Simulation summary

compound & symmetry & system & method & remark & ¹²¹Sb NQCC [MHz] & spin-up minus spin-down electron count in the atom's Voronoi cell [electrons] \\
\hline
β-silicon nitride & #176 & antimony substituting for silicon, charge 0, spin 1/2, about Cs symmetry, nucleus: Sb with 4 N at 1.99 to 2.03 Å, part of the defect and with the most spin & r²SCAN on HSE06 geometries & this charge is never the stable one & -109 & 0.322 \\